Simulation summary

Within r2SCAN+rVV10, IrSbP (space group No. 14) is found to have a V/N of 18.5 A^3/atom.
Within DFT (r2SCAN), Sc₂TeSe (space group No. 160) is found to have a net magnetic moment μ of 0.00 μ_B/atom.
Nb₂O₃ (space group No. 148) was studied in DFT (r2SCAN), where its modulus of elasticity in shear equals 71 GPa and its Young's modulus equals 184 GPa.
orthorhombic BaF₂ was studied in DFT (r2SCAN), where its formation energy equals -4.16 eV per atom. Experimentally, BaF2 (Fm-3m) has a formation enthalpy of -286.9 kcal/mol (single crystal, 298 K).